| Formula | Case | Functional | Remark | Isotropic hyperfine parameter a for zirconium-91 [MHz] |
|---|---|---|---|---|
| monoclinic zirconia | Zr-site La, charge 0, spin 1/2, about C1 symmetry, nucleus: Zr with 7 O at 2.04 to 2.26 Å, 3.18 Å from the atom with the most spin | PBEsol on HSE06 geometries | a lower, rearranged state exists; the isotropic part is numerically unsure by about 3 MHz; the isotropic part lacks core polarization | 4.07 |